DFT results

tetragonal Zn2SeTe (No. 115) by DFT-PBEsol -> energy relative to the P3m1 structure -9.79 meV/atom
Mg2STe (R3m) by PBEsol+D3 -> energy relative to the P3m1 structure 9.22 meV/atom
rhombohedral Zn2SSe (No. 160) by DFT (LDA) (remark: doubtful: it includes the strain energy of another functional's geometry) -> energy relative to the P3m1 structure -3.97 meV/atom
monoclinic ZrSSe (No. 11) by MS-PBEl (remark: doubtful: it includes the strain energy of another functional's geometry) -> energy relative to the P3m1 structure 0.35 meV/atom